First-principles data

r2SCAN on HSE06 geometries run on ordered Hf0.5Zr0.5O2 (space group Pc, monoclinic), O vacancy paired with an Y substitutional on Zr, polar orthorhombic phase, Hf and Zr in alternate (001) planes, charge +2, spin 1/2, on the O site with 1 Hf and 2 Zr at a mean 2.11 Å, about C1 symmetry, nucleus: O with 2 Hf at 2.03 to 2.19 Å and 1 Zr at 2.15 Å, 4.97 Å from the atom with the most spin finished: quadrupole coupling eQVzz/h of ¹⁷O = 1.48 MHz, net spin on the atom (in its Voronoi cell) = 0.033 electrons